DFT results

DFT (PBEsol) predicts that orthorhombic CuAg2SbTe4 in Cmmm (remark: doubtful: the cell and its end members may not have kept one structure) has an excess enthalpy over a mechanical mixture of C2/m Ag3SbTe4 and C2/m Cu3SbTe4 of -4.482 meV/atom. revTPSS gives rhombohedral Zn-La-Pt-Au compound ZnLaPtAu in R3m an average DOS within approximately ±0.2 eV of the Fermi level of 0.425 states/eV per atom and a Fermi velocity averaged over the Fermi surface of 6.292 10⁵ m/s. DFT (r2SCAN) predicts that orthorhombic Ca-Rh-Ni-Zn compound Ca2RhNiZn in Imm2 (at 9 GPa) has an average DOS within approximately ±0.2 eV of the Fermi level of 0.381 states/eV per atom. PBEsol+D3(BJ) gives tetragonal Be2CuGaSe4 (beryllium copper gallium selenide) in I-42m (remark: without LO-TO splitting) a top zone-centre optical mode of 531 1/cm. PET-OMat-S (machine-learned potential) predicts that cubic Sr-Ca-Au-Ag compound SrCaAuAg in F-43m (remark: without LO-TO splitting) has a top zone-centre optical mode of 159 1/cm. DFT (r2SCAN) predicts that ScPt6Al in P4/mmm has a resistivity ρ at 300 K of 22.2 μΩ cm. DFT (PBEsol) predicts that orthorhombic Ba2FeO3 (barium iron oxide) in Immm has a lowest optical-branch frequency at the BZ center (negative for an imaginary mode) of 86.76 1/cm. r2SCAN0 gives orthorhombic In5AlP6 (indium aluminum phosphide) in Pmm2 (on the lattice of In5AlAs6) a calculated minimum direct band gap of 1.874 eV. rVV10 predicts that trigonal HfPt2Se5Te in P3m1 (-0.8% biaxial strain in the (0001) plane) has a lowest optical-branch frequency at the BZ center (negative for an imaginary mode) of 20.80 1/cm. DFT (PBEsol) predicts that Rb2LuGaBrCl5 in P1 has an effective mass of electrons of 0.69 m₀. DFT (r2SCAN) predicts that orthorhombic ordered In0.8Al0.2P0.8Sb0.2 in Imm2 (+0.75% uniaxial strain along [010]) (remark: without LO-TO splitting) has a top zone-centre optical mode of 391 1/cm. HSEsol predicts that tetragonal Cd4SnS5 (cadmium tin sulfide) in I4/mmm (on the lattice of Pb4SnS5) has a calculated bandgap energy of 0.00 eV.